When an O atom (bonded to 2 In, 1 Ga and 1 Zn; 3.61 Å from the defect) at interstitial H (charge -1; as a hydroxyl; nearest metals Zn at 2.4 Å, Ga at 2.6 Å, In at 2.7 Å, In at 2.8 Å and Ga at 3.0 Å) in amorphous multicomponent oxide with In, Ga and Zn cations in a mole ratio of 2:3:1 is calculated with r2SCAN (remark: not checked against measurements; a learned potential made the glass; it may ionize in a larger cell; metals trap two of the electrons, and in HSE06 such forms are almost never as stable as charge +1; without the cell's charged background, about 0.2 eV higher per unit of positive charge; with the core hole its sign may differ), the initial-state ΔBE(O 1s) vs. the O mean in the defect-free film is 0.58 eV and the initial-state O 1s core-level binding energy shift relative to the same atom in the defect-free structure is 0.02 eV.
When an O atom (bonded to 1 In and 3 Zn; 3.50 Å from the defect) at an O vacancy holding one H (charge -1; as H on metal; the missing O was bonded to 4 Zn; nearest metals Zn at 1.6 Å, Zn at 1.6 Å, Zn at 1.8 Å, Zn at 2.1 Å and Zn at 3.3 Å) in In-Zn-O in the amorphous phase (In:Zn at. ratio 1:2) is calculated with r2SCAN (remark: not checked against measurements; a learned potential made the glass; it may ionize in a larger cell; metals trap two of the electrons, and in HSE06 such forms are almost never as stable as charge +1; without the cell's charged background, about 0.2 eV higher per unit of positive charge; with the core hole its sign may differ), the initial-state ΔBE(O 1s) vs. the O mean in the defect-free film is 0.16 eV and the initial-state O 1s core-level binding energy shift relative to the same atom in the defect-free structure is -0.05 eV.
When an O atom (bonded to 3 Ga; 2.79 Å from the defect) at an O vacancy holding one H (charge +1; as H on metal; the missing O was bonded to 3 Ga; nearest metals Ga at 1.9 Å, Ga at 2.0 Å, Ga at 2.1 Å, Ga at 3.0 Å and Ga at 3.5 Å) in Ga-Zn-O in the amorphous phase (Ga:Zn at. ratio 5:1) is calculated with r2SCAN (remark: not checked against measurements; a learned potential made the glass; without the cell's charged background, about 0.2 eV higher per unit of positive charge; with the core hole its sign may differ), the initial-state ΔBE(O 1s) vs. the O mean in the defect-free film is 0.53 eV and the initial-state O 1s core-level binding energy shift relative to the same atom in the defect-free structure is 0.31 eV.
When an O atom (bonded to 4 In; 3.96 Å from the defect) at two interstitial H from a split H2 (charge 0; as one H on metal and a hydroxyl; the metals nearest to either H are In at 1.8 Å, Zn at 2.3 Å, In at 2.6 Å, In at 2.8 Å and In at 3.2 Å) in In-Zn-O in the amorphous phase (In:Zn at. ratio 5:1) is calculated with r2SCAN (remark: not checked against measurements; a learned potential made the glass; with the core hole its sign may differ), the initial-state ΔBE(O 1s) vs. the O mean in the defect-free film is 0.21 eV and the initial-state O 1s core-level binding energy shift relative to the same atom in the defect-free structure is 0.04 eV.